Calculated properties

Ca on Hf's site next to Nb on Hf's site in monoclinic HfO2 (P21/c) (in its lowest form at each charge) was studied in DD-r²SCAN (remark: not checked against measurements), where its relaxation volume for q = -1, E$_F$ at the VBM equals 4.4 Å³, its trace of the relaxation volume tensor for q = -1, E$_F$ at the CBM equals 3.2 Å³, its change in formation energy per unit tensile biaxial strain in the (001) plane for charge state -1 with the Fermi level at the valence band maximum equals -121 meV/% and its strain sensitivity of the charged-state formation energy at the VBM, q = -1, uniaxial tensile stress along [100], signed per unit tensile strain equals -76 meV/%.